Relaxed structures from a DFT study of Sc on Si's site at the Si core of the basal 30° Shockley partial in SiC (P63mc)

They can include metastable forms and reference structures, such as a clean host or a free molecule. Learned potentials proposed many of the starting structures, and made any amorphous part.

The defect in the perfect supercell (C448ScSi447, charge -1), relaxed in r2SCAN:
896
Lattice="18.6574 -20.1532 -1.5388 18.6574 20.1532 1.5388 0 0 12.3107" pbc="T T T"
Si 17.77 -17.615 -0.005
C 17.757 -15.713 0.017
Si 15.989 -15.109 0.004
Si 21.327 -15.11 0
C 15.987 -13.219 0
C 21.326 -13.219 0.003
Si 14.214 -12.594 0
Si 19.546 -12.596 -0.001
Si 24.876 -12.597 0
C 14.213 -10.698 0
C 19.546 -10.698 0
C 24.877 -10.701 0
Si 10.661 -10.078 0
Si 15.992 -10.078 0
Si 21.323 -10.078 0
Si 26.653 -10.078 0
C 10.662 -8.189 0
C 15.992 -8.188 0
C 21.323 -8.188 0
C 26.652 -8.189 0
Si 7.109 -7.559 0
Si 12.439 -7.558 0
Si 17.769 -7.558 0
Si 23.099 -7.558 0
Si 28.43 -7.558 0
C 7.113 -5.666 0
C 12.441 -5.663 0
C 17.77 -5.662 0
C 23.099 -5.663 0
C 28.428 -5.664 0
Si 5.335 -5.041 0
Si 10.664 -5.04 0
Si 15.993 -5.04 0
Si 21.322 -5.04 0
Si 26.652 -5.04 0
Si 31.983 -5.038 0
C 5.339 -3.154 0
C 10.666 -3.152 0
C 15.994 -3.151 0
C 21.322 -3.151 0
C 26.649 -3.151 0
C 31.979 -3.15 0
Si 3.556 -2.526 0
Si 8.889 -2.52 0
Si 14.217 -2.52 0
Si 19.546 -2.52 0
Si 24.874 -2.52 0
Si 30.204 -2.519 0
C 35.293 -0.707 0
C 3.561 -0.631 0
C 8.893 -0.626 0
C 14.218 -0.625 0
C 19.545 -0.625 0
C 24.871 -0.625 0
C 30.192 -0.625 0
Si 5.333 -0.005 0
Si 10.666 -0.002 0
Si 15.994 -0.001 0
Si 21.321 -0.001 0
Si 26.649 -0.002 0
Si 31.973 -0.005 0
C 18.656 -18.266 1.54
Si 20.433 -17.638 1.535
C 15.098 -15.738 1.541
C 20.434 -15.736 1.537
Si 18.655 -15.109 1.542
C 13.325 -13.226 1.539
C 18.659 -13.219 1.542
C 23.99 -13.226 1.54
Si 16.881 -12.595 1.539
Si 22.212 -12.594 1.54
C 11.549 -10.701 1.539
C 16.88 -10.698 1.539
C 22.212 -10.698 1.54
Si 13.326 -10.077 1.539
Si 18.658 -10.077 1.539
Si 23.988 -10.078 1.539
C 7.998 -8.191 1.539
C 13.327 -8.188 1.539
C 18.657 -8.187 1.539
C 23.988 -8.188 1.539
C 29.317 -8.19 1.539
Si 9.774 -7.559 1.539
Si 15.104 -7.558 1.539
Si 20.434 -7.558 1.539
Si 25.764 -7.558 1.539
C 9.777 -5.664 1.539
C 15.105 -5.663 1.539
C 20.434 -5.662 1.539
C 25.763 -5.664 1.539
C 31.092 -5.665 1.539
Si 7.999 -5.04 1.539
Si 13.328 -5.04 1.539
Si 18.658 -5.04 1.539
Si 23.987 -5.04 1.539
Si 29.317 -5.04 1.539
C 8.003 -3.152 1.539
C 13.33 -3.151 1.539
C 18.658 -3.151 1.539
C 23.985 -3.151 1.539
C 29.313 -3.152 1.539
Si 6.224 -2.52 1.539
Si 11.553 -2.52 1.539
Si 16.881 -2.52 1.539
Si 22.21 -2.52 1.539
Si 27.538 -2.52 1.539
Si 32.865 -2.518 1.545
C 6.231 -0.626 1.54
C 11.556 -0.625 1.539
C 16.882 -0.625 1.539
C 22.208 -0.625 1.539
C 27.533 -0.626 1.54
Si 8.002 -0.002 1.538
Si 13.33 -0.002 1.539
Si 18.658 -0.001 1.539
Si 23.985 -0.001 1.539
Si 29.311 -0.002 1.541
Si 34.606 -0.014 1.541
C 2.671 1.887 1.54
C 8.002 1.888 1.539
C 13.33 1.887 1.539
C 18.658 1.887 1.539
C 23.985 1.887 1.539
C 29.313 1.887 1.54
C 34.643 1.887 1.54
Si 4.442 2.516 1.54
Si 9.776 2.518 1.539
Si 15.105 2.518 1.539
Si 20.434 2.519 1.539
Si 25.763 2.518 1.539
Si 31.094 2.517 1.539
C 4.447 4.415 1.54
C 9.776 4.413 1.539
C 15.105 4.412 1.539
C 20.434 4.413 1.539
C 25.763 4.413 1.539
C 31.093 4.414 1.539
Si 7.997 5.036 1.539
Si 13.328 5.037 1.539
Si 18.658 5.037 1.539
Si 23.987 5.037 1.539
Si 29.318 5.036 1.539
C 7.997 6.926 1.539
C 13.328 6.925 1.539
C 18.657 6.925 1.539
C 23.987 6.925 1.539
C 29.317 6.926 1.539
Si 11.55 7.556 1.539
Si 16.881 7.557 1.539
Si 22.211 7.557 1.539
Si 27.541 7.556 1.539
C 16.881 9.45 1.539
C 22.212 9.45 1.539
C 11.55 9.45 1.539
C 27.542 9.451 1.539
Si 13.326 10.075 1.539
Si 18.658 10.076 1.539
Si 23.989 10.074 1.539
C 13.325 11.961 1.539
C 18.657 11.961 1.539
C 23.991 11.96 1.539
Si 15.102 12.594 1.539
Si 20.432 12.599 1.539
C 15.1 14.484 1.539
C 20.433 14.492 1.539
Si 18.656 15.141 1.539
C 18.655 17.046 1.539
Si 16.828 17.628 1.539
Sc 18.651 20.073 1.54
C 32.823 -0.624 1.564
Si 2.689 -0.014 1.569
C 1.011 -0.706 1.737
Si 17.769 -17.635 3.075
C 17.767 -15.737 3.079
Si 15.991 -15.117 3.078
Si 21.321 -15.118 3.076
C 15.991 -13.225 3.078
C 21.324 -13.225 3.078
Si 14.215 -12.597 3.077
Si 19.547 -12.594 3.078
Si 24.877 -12.597 3.078
C 14.215 -10.7 3.078
C 19.547 -10.698 3.079
C 24.877 -10.701 3.078
Si 10.661 -10.078 3.078
Si 15.992 -10.078 3.078
Si 21.323 -10.077 3.078
Si 26.653 -10.078 3.078
C 10.662 -8.19 3.078
C 15.992 -8.188 3.078
C 21.323 -8.187 3.078
C 26.652 -8.19 3.078
Si 7.109 -7.559 3.078
Si 12.439 -7.558 3.078
Si 17.769 -7.558 3.078
Si 23.099 -7.558 3.078
Si 28.429 -7.559 3.078
C 7.112 -5.666 3.078
C 12.441 -5.663 3.078
C 17.77 -5.662 3.078
C 23.099 -5.663 3.078
C 28.427 -5.665 3.078
Si 5.334 -5.04 3.078
Si 10.664 -5.04 3.078
Si 15.993 -5.04 3.078
Si 21.322 -5.039 3.078
Si 26.652 -5.04 3.078
Si 31.981 -5.041 3.08
C 5.341 -3.154 3.08
C 10.667 -3.152 3.078
C 15.994 -3.151 3.078
C 21.322 -3.151 3.078
C 26.649 -3.151 3.078
C 31.974 -3.155 3.082
Si 3.563 -2.517 3.079
Si 8.889 -2.52 3.078
Si 14.217 -2.52 3.078
Si 19.546 -2.52 3.078
Si 24.874 -2.52 3.078
Si 30.2 -2.52 3.081
C 3.603 -0.624 3.099
C 8.893 -0.625 3.078
C 14.219 -0.625 3.077
C 19.545 -0.625 3.078
C 24.871 -0.625 3.078
C 30.185 -0.626 3.086
C 35.535 -0.631 3.075
Si 0.018 -0.013 3.103
Si 5.355 -0.001 3.088
Si 10.667 -0.002 3.078
Si 15.994 -0.001 3.078
Si 21.321 -0.001 3.078
Si 26.648 -0.002 3.078
Si 31.96 -0.001 3.089
C 5.341 1.889 3.079
C 10.666 1.887 3.078
C 15.994 1.887 3.078
C 21.321 1.887 3.078
C 26.649 1.888 3.078
C 31.975 1.89 3.082
Si 7.112 2.519 3.079
Si 12.441 2.518 3.078
Si 17.77 2.518 3.078
Si 23.098 2.519 3.078
Si 28.428 2.518 3.078
Si 33.758 2.517 3.075
C 7.112 4.415 3.079
C 12.441 4.413 3.078
C 17.77 4.412 3.078
C 23.098 4.413 3.078
C 28.427 4.414 3.078
Si 5.332 5.036 3.078
Si 10.663 5.037 3.078
Si 15.993 5.037 3.078
Si 21.322 5.037 3.078
Si 26.652 5.037 3.078
Si 31.982 5.036 3.079
C 10.662 6.925 3.078
C 15.993 6.924 3.078
C 21.322 6.925 3.078
C 26.652 6.925 3.078
Si 8.885 7.556 3.078
Si 14.216 7.556 3.078
Si 19.546 7.557 3.078
Si 24.876 7.556 3.078
Si 30.207 7.557 3.078
C 14.215 9.45 3.078
C 19.546 9.45 3.078
C 24.877 9.45 3.078
C 8.884 9.451 3.078
Si 10.661 10.075 3.078
Si 15.993 10.076 3.078
Si 21.323 10.076 3.077
Si 26.654 10.075 3.078
C 15.992 11.962 3.078
C 21.324 11.963 3.077
Si 12.437 12.595 3.078
Si 17.77 12.598 3.076
Si 23.102 12.592 3.078
C 17.768 14.491 3.076
C 23.107 14.482 3.078
Si 15.987 15.107 3.083
Si 21.33 15.108 3.078
C 15.977 16.981 3.091
C 21.342 16.982 3.08
Si 19.571 17.628 3.118
C 18.654 -18.262 4.616
Si 20.433 -17.638 4.617
C 15.1 -15.739 4.616
C 20.435 -15.739 4.616
Si 18.656 -15.118 4.617
C 13.326 -13.226 4.617
C 18.658 -13.225 4.616
C 23.99 -13.227 4.616
Si 16.881 -12.597 4.617
Si 22.211 -12.597 4.616
C 11.55 -10.701 4.617
C 16.881 -10.7 4.617
C 22.212 -10.7 4.617
Si 13.327 -10.078 4.617
Si 18.658 -10.077 4.617
Si 23.988 -10.078 4.617
C 7.998 -8.19 4.617
C 13.328 -8.189 4.617
C 18.657 -8.187 4.617
C 23.988 -8.189 4.617
C 29.317 -8.191 4.617
Si 9.774 -7.559 4.617
Si 15.104 -7.558 4.617
Si 20.434 -7.557 4.617
Si 25.764 -7.559 4.617
C 9.777 -5.664 4.617
C 15.105 -5.663 4.617
C 20.434 -5.662 4.617
C 25.763 -5.664 4.617
C 31.091 -5.667 4.618
Si 7.999 -5.04 4.617
Si 13.329 -5.04 4.617
Si 18.658 -5.039 4.617
Si 23.987 -5.04 4.616
Si 29.316 -5.041 4.617
C 8.004 -3.152 4.618
C 13.331 -3.151 4.617
C 18.658 -3.15 4.617
C 23.985 -3.151 4.616
C 29.311 -3.153 4.618
Si 6.227 -2.52 4.618
Si 11.554 -2.52 4.617
Si 16.881 -2.52 4.617
Si 22.209 -2.52 4.616
Si 27.537 -2.52 4.618
Si 32.868 -2.521 4.617
C 0.889 -0.624 4.648
C 6.242 -0.626 4.623
C 11.557 -0.625 4.616
C 16.882 -0.625 4.617
C 22.207 -0.625 4.616
C 27.53 -0.626 4.619
C 32.863 -0.626 4.618
Si 2.671 -0.006 4.619
Si 8.009 -0.002 4.62
Si 13.331 -0.001 4.616
Si 18.658 -0.001 4.617
Si 23.984 -0.001 4.616
Si 29.307 -0.001 4.62
Si 34.647 -0.005 4.613
C 2.668 1.887 4.617
C 8.004 1.888 4.617
C 13.331 1.887 4.617
C 18.658 1.887 4.617
C 23.985 1.887 4.616
C 29.312 1.888 4.618
C 34.646 1.887 4.616
Si 4.443 2.516 4.616
Si 9.777 2.519 4.617
Si 15.106 2.518 4.617
Si 20.434 2.518 4.617
Si 25.762 2.519 4.616
Si 31.091 2.52 4.618
C 4.444 4.413 4.617
C 9.777 4.413 4.617
C 15.105 4.412 4.617
C 20.434 4.413 4.617
C 25.762 4.413 4.617
C 31.091 4.415 4.618
Si 7.998 5.037 4.617
Si 13.328 5.037 4.617
Si 18.658 5.037 4.617
Si 23.987 5.037 4.617
Si 29.317 5.037 4.617
C 7.998 6.926 4.617
C 13.328 6.925 4.617
C 18.658 6.924 4.617
C 23.987 6.925 4.617
C 29.317 6.927 4.617
Si 11.55 7.556 4.617
Si 16.881 7.556 4.617
Si 22.211 7.557 4.616
Si 27.541 7.557 4.617
C 11.549 9.45 4.617
C 16.881 9.449 4.617
C 22.211 9.45 4.616
C 27.542 9.451 4.617
Si 13.326 10.074 4.617
Si 18.657 10.076 4.616
Si 23.988 10.075 4.617
C 13.324 11.96 4.617
C 18.657 11.962 4.616
C 23.99 11.961 4.617
Si 15.102 12.591 4.618
Si 20.435 12.595 4.617
C 15.098 14.48 4.621
C 20.435 14.485 4.617
Si 18.654 15.107 4.621
C 18.651 16.981 4.63
Si 16.879 17.627 4.615
Si 17.769 -17.635 6.158
C 17.767 -15.737 6.154
Si 15.991 -15.117 6.155
Si 21.321 -15.118 6.157
C 15.991 -13.225 6.155
C 21.324 -13.225 6.155
Si 14.215 -12.597 6.156
Si 19.547 -12.594 6.154
Si 24.877 -12.597 6.155
C 14.215 -10.7 6.155
C 19.547 -10.698 6.154
C 24.877 -10.701 6.155
Si 10.662 -10.078 6.155
Si 15.992 -10.078 6.155
Si 21.323 -10.077 6.155
Si 26.653 -10.079 6.155
C 10.663 -8.19 6.155
C 15.992 -8.188 6.155
C 21.323 -8.187 6.155
C 26.652 -8.19 6.155
Si 7.108 -7.558 6.155
Si 12.439 -7.558 6.155
Si 17.769 -7.558 6.155
Si 23.099 -7.558 6.155
Si 28.429 -7.559 6.155
C 7.111 -5.664 6.155
C 12.441 -5.664 6.155
C 17.77 -5.662 6.155
C 23.099 -5.663 6.155
C 28.426 -5.666 6.155
Si 5.332 -5.038 6.155
Si 10.665 -5.04 6.155
Si 15.993 -5.04 6.155
Si 21.322 -5.039 6.155
Si 26.651 -5.04 6.155
Si 31.981 -5.041 6.156
C 5.336 -3.151 6.155
C 10.668 -3.152 6.155
C 15.994 -3.151 6.155
C 21.321 -3.151 6.155
C 26.647 -3.152 6.155
C 31.977 -3.153 6.155
Si 3.556 -2.518 6.155
Si 8.892 -2.52 6.155
Si 14.217 -2.52 6.155
Si 19.545 -2.52 6.155
Si 24.873 -2.52 6.155
Si 30.202 -2.52 6.155
C 3.566 -0.625 6.156
C 8.901 -0.626 6.156
C 14.219 -0.625 6.155
C 19.545 -0.625 6.155
C 24.868 -0.625 6.155
C 30.198 -0.625 6.155
C 35.532 -0.626 6.155
Si -0.001 0.001 6.156
Si 5.341 -0.003 6.155
Si 10.671 -0.001 6.155
Si 15.994 -0.001 6.155
Si 21.321 -0.001 6.155
Si 26.644 -0.001 6.155
Si 31.98 -0.002 6.155
C 5.337 1.887 6.155
C 10.668 1.888 6.155
C 15.994 1.887 6.155
C 21.321 1.887 6.155
C 26.647 1.888 6.155
C 31.979 1.888 6.155
Si 7.111 2.518 6.155
Si 12.442 2.519 6.155
Si 17.77 2.518 6.155
Si 23.098 2.519 6.155
Si 28.425 2.519 6.155
Si 33.76 2.516 6.155
C 7.111 4.414 6.155
C 12.441 4.413 6.155
C 17.77 4.412 6.155
C 23.098 4.413 6.155
C 28.426 4.414 6.155
Si 5.331 5.035 6.155
Si 10.664 5.037 6.155
Si 15.993 5.037 6.155
Si 21.322 5.037 6.155
Si 26.651 5.037 6.155
Si 31.983 5.037 6.155
C 10.663 6.925 6.155
C 15.993 6.924 6.155
C 21.322 6.925 6.155
C 26.652 6.926 6.155
Si 8.885 7.556 6.155
Si 14.215 7.556 6.156
Si 19.546 7.556 6.155
Si 24.876 7.557 6.155
Si 30.207 7.557 6.155
C 14.214 9.449 6.155
C 19.546 9.449 6.155
C 8.884 9.451 6.155
C 24.877 9.45 6.156
Si 10.661 10.074 6.155
Si 15.992 10.073 6.156
Si 21.323 10.075 6.155
Si 26.653 10.075 6.156
C 15.99 11.958 6.156
C 21.324 11.961 6.156
Si 12.437 12.593 6.156
Si 17.767 12.591 6.157
Si 23.1 12.596 6.155
C 17.765 14.48 6.158
C 23.102 14.489 6.155
Si 15.989 15.111 6.157
Si 21.322 15.116 6.155
C 15.986 16.998 6.157
C 21.325 17.003 6.155
Si 19.542 17.636 6.159
C 18.656 -18.265 7.693
Si 20.432 -17.638 7.698
C 15.098 -15.738 7.692
C 20.434 -15.736 7.696
Si 18.654 -15.109 7.691
C 13.324 -13.226 7.694
C 18.659 -13.218 7.691
C 23.99 -13.226 7.693
Si 16.881 -12.595 7.694
Si 22.212 -12.594 7.693
C 11.549 -10.701 7.694
C 16.88 -10.698 7.694
C 22.212 -10.698 7.693
Si 13.327 -10.077 7.694
Si 18.658 -10.077 7.694
Si 23.988 -10.078 7.694
C 7.998 -8.19 7.694
C 13.327 -8.188 7.694
C 18.657 -8.187 7.694
C 23.988 -8.188 7.694
C 29.317 -8.191 7.694
Si 9.774 -7.559 7.694
Si 15.104 -7.558 7.694
Si 20.434 -7.558 7.694
Si 25.764 -7.559 7.694
C 9.777 -5.664 7.694
C 15.105 -5.663 7.694
C 20.434 -5.662 7.694
C 25.763 -5.664 7.694
C 31.09 -5.667 7.693
Si 7.999 -5.04 7.694
Si 13.329 -5.04 7.694
Si 18.658 -5.04 7.694
Si 23.987 -5.04 7.694
Si 29.316 -5.041 7.694
C 8.004 -3.152 7.693
C 13.331 -3.151 7.694
C 18.658 -3.151 7.694
C 23.985 -3.151 7.694
C 29.311 -3.153 7.693
Si 6.227 -2.52 7.693
Si 11.554 -2.52 7.695
Si 16.881 -2.52 7.694
Si 22.209 -2.52 7.694
Si 27.537 -2.52 7.693
Si 32.868 -2.521 7.694
C 0.889 -0.624 7.663
C 6.242 -0.626 7.688
C 11.557 -0.625 7.695
C 16.882 -0.625 7.694
C 22.207 -0.625 7.694
C 27.53 -0.626 7.692
C 32.863 -0.626 7.692
Si 2.671 -0.006 7.692
Si 8.009 -0.002 7.691
Si 13.331 -0.002 7.695
Si 18.658 -0.001 7.694
Si 23.984 -0.001 7.694
Si 29.307 -0.001 7.69
Si 34.647 -0.005 7.697
C 2.668 1.887 7.694
C 8.004 1.888 7.694
C 13.331 1.887 7.694
C 18.658 1.887 7.694
C 23.985 1.887 7.694
C 29.311 1.888 7.693
C 34.646 1.888 7.695
Si 4.443 2.516 7.695
Si 9.777 2.519 7.694
Si 15.106 2.518 7.694
Si 20.434 2.518 7.694
Si 25.762 2.519 7.694
Si 31.091 2.52 7.693
C 4.444 4.413 7.694
C 9.777 4.413 7.694
C 15.105 4.412 7.694
C 20.434 4.412 7.694
C 25.762 4.413 7.694
C 31.091 4.415 7.693
Si 7.998 5.037 7.694
Si 13.328 5.037 7.695
Si 18.658 5.037 7.694
Si 23.987 5.037 7.694
Si 29.317 5.037 7.694
C 7.998 6.926 7.694
C 13.327 6.924 7.694
C 18.658 6.924 7.694
C 23.987 6.925 7.694
C 29.317 6.927 7.694
Si 11.55 7.556 7.695
Si 16.881 7.555 7.694
Si 22.211 7.557 7.694
Si 27.541 7.557 7.694
C 11.549 9.45 7.694
C 16.881 9.448 7.694
C 22.212 9.45 7.694
C 27.542 9.451 7.694
Si 13.326 10.074 7.694
Si 18.658 10.074 7.694
Si 23.988 10.075 7.694
C 13.325 11.961 7.694
C 18.658 11.959 7.694
C 23.989 11.963 7.694
Si 15.102 12.593 7.694
Si 20.434 12.595 7.694
C 15.099 14.485 7.694
C 20.434 14.488 7.694
Si 18.654 15.112 7.694
C 18.654 16.996 7.694
Si 16.878 17.632 7.694
Si 17.77 -17.614 9.238
C 17.757 -15.713 9.216
Si 15.989 -15.109 9.229
Si 21.327 -15.11 9.233
C 15.987 -13.219 9.233
C 21.326 -13.219 9.23
Si 14.214 -12.594 9.233
Si 19.546 -12.596 9.234
Si 24.876 -12.597 9.233
C 14.213 -10.698 9.233
C 19.546 -10.698 9.233
C 24.877 -10.701 9.233
Si 10.661 -10.078 9.233
Si 15.992 -10.078 9.233
Si 21.323 -10.078 9.233
Si 26.653 -10.079 9.233
C 10.663 -8.189 9.233
C 15.992 -8.188 9.233
C 21.323 -8.188 9.233
C 26.652 -8.19 9.233
Si 7.109 -7.559 9.233
Si 12.439 -7.558 9.233
Si 17.769 -7.558 9.233
Si 23.099 -7.558 9.233
Si 28.429 -7.559 9.233
C 7.112 -5.666 9.233
C 12.441 -5.663 9.233
C 17.77 -5.662 9.233
C 23.099 -5.663 9.233
C 28.427 -5.665 9.233
Si 5.334 -5.04 9.233
Si 10.664 -5.04 9.233
Si 15.993 -5.04 9.233
Si 21.322 -5.04 9.233
Si 26.652 -5.04 9.233
Si 31.981 -5.041 9.231
C 5.341 -3.154 9.231
C 10.667 -3.152 9.233
C 15.994 -3.151 9.233
C 21.321 -3.151 9.233
C 26.649 -3.151 9.233
C 31.974 -3.155 9.229
Si 3.563 -2.517 9.232
Si 8.889 -2.52 9.233
Si 14.217 -2.52 9.233
Si 19.546 -2.52 9.233
Si 24.874 -2.52 9.233
Si 30.2 -2.52 9.23
C 3.602 -0.624 9.212
C 8.893 -0.625 9.233
C 14.219 -0.625 9.233
C 19.545 -0.625 9.233
C 24.871 -0.625 9.233
C 30.185 -0.626 9.225
C 35.535 -0.63 9.235
Si 0.018 -0.013 9.208
Si 5.355 -0.001 9.223
Si 10.667 -0.002 9.233
Si 15.994 -0.001 9.233
Si 21.321 -0.001 9.233
Si 26.648 -0.002 9.232
Si 31.96 -0.001 9.222
C 5.341 1.889 9.232
C 10.666 1.887 9.233
C 15.994 1.887 9.233
C 21.321 1.887 9.233
C 26.649 1.888 9.233
C 31.975 1.89 9.229
Si 7.112 2.519 9.232
Si 12.441 2.518 9.233
Si 17.77 2.518 9.233
Si 23.098 2.518 9.233
Si 28.428 2.518 9.233
Si 33.758 2.516 9.235
C 7.112 4.415 9.232
C 12.441 4.413 9.233
C 17.77 4.412 9.233
C 23.098 4.413 9.233
C 28.427 4.414 9.233
Si 5.332 5.036 9.233
Si 10.663 5.037 9.233
Si 15.993 5.037 9.233
Si 21.322 5.037 9.233
Si 26.652 5.037 9.233
Si 31.982 5.036 9.232
C 10.662 6.925 9.233
C 15.993 6.924 9.233
C 21.322 6.925 9.233
C 26.652 6.925 9.233
Si 8.884 7.556 9.233
Si 14.215 7.556 9.233
Si 19.546 7.556 9.233
Si 24.876 7.556 9.233
Si 30.207 7.557 9.233
C 14.215 9.449 9.233
C 19.546 9.449 9.234
C 8.884 9.451 9.233
C 24.877 9.45 9.233
Si 10.661 10.074 9.233
Si 15.992 10.073 9.233
Si 21.323 10.075 9.233
Si 26.654 10.075 9.233
C 15.99 11.958 9.232
C 21.324 11.961 9.233
Si 12.437 12.593 9.233
Si 17.767 12.591 9.232
Si 23.1 12.595 9.233
C 17.765 14.48 9.23
C 23.102 14.489 9.233
Si 15.989 15.111 9.232
Si 21.322 15.116 9.234
C 15.986 16.998 9.231
C 21.325 17.003 9.234
Si 19.542 17.636 9.23
C 1.01 -0.706 10.575
C 32.823 -0.624 10.746
Si 2.689 -0.014 10.742
C 18.656 -18.092 10.772
Si 20.43 -17.616 10.772
C 15.103 -15.736 10.772
C 20.454 -15.714 10.772
Si 18.657 -15.128 10.772
C 13.324 -13.226 10.772
C 18.658 -13.226 10.772
C 23.989 -13.226 10.772
Si 16.881 -12.596 10.772
Si 22.211 -12.595 10.772
C 11.549 -10.701 10.772
C 16.88 -10.698 10.772
C 22.212 -10.699 10.772
Si 13.326 -10.077 10.772
Si 18.658 -10.077 10.772
Si 23.988 -10.078 10.772
C 7.998 -8.191 10.772
C 13.327 -8.188 10.772
C 18.658 -8.187 10.772
C 23.988 -8.188 10.772
C 29.317 -8.19 10.772
Si 9.774 -7.559 10.772
Si 15.104 -7.558 10.772
Si 20.434 -7.558 10.772
Si 25.764 -7.558 10.772
C 9.777 -5.664 10.772
C 15.105 -5.663 10.772
C 20.434 -5.662 10.772
C 25.763 -5.664 10.772
C 31.092 -5.665 10.772
Si 7.999 -5.04 10.772
Si 13.328 -5.04 10.772
Si 18.658 -5.04 10.772
Si 23.987 -5.04 10.772
Si 29.317 -5.04 10.772
C 8.003 -3.152 10.772
C 13.33 -3.151 10.772
C 18.658 -3.151 10.772
C 23.985 -3.151 10.772
C 29.313 -3.152 10.771
Si 6.224 -2.52 10.772
Si 11.553 -2.52 10.772
Si 16.881 -2.52 10.772
Si 22.21 -2.52 10.772
Si 27.539 -2.52 10.772
Si 32.864 -2.517 10.766
C 6.231 -0.626 10.771
C 11.556 -0.625 10.772
C 16.882 -0.625 10.772
C 22.208 -0.625 10.772
C 27.533 -0.626 10.771
Si 8.002 -0.002 10.773
Si 13.33 -0.002 10.772
Si 18.658 -0.001 10.772
Si 23.985 -0.001 10.772
Si 29.311 -0.002 10.77
Si 34.606 -0.013 10.77
C 2.671 1.887 10.771
C 8.002 1.888 10.772
C 13.33 1.887 10.772
C 18.658 1.887 10.772
C 23.985 1.887 10.772
C 29.313 1.887 10.771
C 34.643 1.887 10.77
Si 4.442 2.516 10.771
Si 9.776 2.518 10.772
Si 15.105 2.518 10.772
Si 20.434 2.518 10.772
Si 25.763 2.518 10.772
Si 31.094 2.517 10.772
C 4.447 4.415 10.77
C 9.776 4.413 10.772
C 15.105 4.412 10.772
C 20.434 4.412 10.772
C 25.763 4.413 10.772
C 31.093 4.414 10.772
Si 7.997 5.036 10.772
Si 13.328 5.037 10.772
Si 18.658 5.037 10.772
Si 23.987 5.037 10.772
Si 29.318 5.036 10.772
C 7.997 6.926 10.772
C 13.327 6.924 10.772
C 18.657 6.924 10.772
C 23.987 6.925 10.772
C 29.317 6.926 10.772
Si 11.55 7.556 10.772
Si 16.881 7.556 10.772
Si 22.211 7.557 10.772
Si 27.541 7.556 10.772
C 11.549 9.45 10.772
C 16.881 9.449 10.772
C 22.211 9.45 10.772
C 27.542 9.451 10.772
Si 13.326 10.074 10.772
Si 18.657 10.076 10.772
Si 23.988 10.075 10.771
C 13.324 11.96 10.772
C 18.657 11.962 10.773
C 23.99 11.961 10.771
Si 15.102 12.591 10.77
Si 20.435 12.595 10.771
C 15.098 14.48 10.768
C 20.435 14.485 10.771
Si 18.654 15.108 10.767
C 18.651 16.981 10.759
Si 16.879 17.627 10.773
C 5.335 1.887 12.311
C 10.666 1.887 12.311
C 15.994 1.887 12.311
C 21.322 1.887 12.311
C 26.649 1.887 12.311
C 31.978 1.887 12.311
Si 7.109 2.517 12.311
Si 12.441 2.518 12.311
Si 17.77 2.518 12.311
Si 23.098 2.518 12.311
Si 28.428 2.518 12.311
Si 33.762 2.516 12.311
C 7.111 4.413 12.311
C 12.441 4.413 12.311
C 17.77 4.412 12.311
C 23.098 4.413 12.311
C 28.428 4.413 12.311
Si 5.332 5.035 12.311
Si 10.663 5.037 12.311
Si 15.993 5.037 12.311
Si 21.323 5.037 12.311
Si 26.653 5.037 12.311
Si 31.985 5.036 12.311
C 10.662 6.925 12.311
C 15.992 6.924 12.311
C 21.322 6.925 12.311
C 26.652 6.925 12.311
Si 8.884 7.556 12.311
Si 14.216 7.556 12.311
Si 19.546 7.557 12.311
Si 24.876 7.556 12.311
Si 30.207 7.556 12.311
C 14.215 9.45 12.311
C 19.546 9.45 12.311
C 24.877 9.45 12.31
C 8.884 9.451 12.311
Si 10.661 10.075 12.311
Si 15.992 10.075 12.311
Si 21.323 10.076 12.311
Si 26.654 10.075 12.311
C 15.992 11.962 12.31
C 21.324 11.963 12.311
Si 12.437 12.595 12.311
Si 17.77 12.598 12.313
Si 23.102 12.592 12.311
C 17.768 14.491 12.313
C 23.107 14.482 12.311
Si 15.987 15.107 12.306
Si 21.33 15.108 12.31
C 15.977 16.981 12.298
C 21.342 16.982 12.308
Si 19.571 17.628 12.271
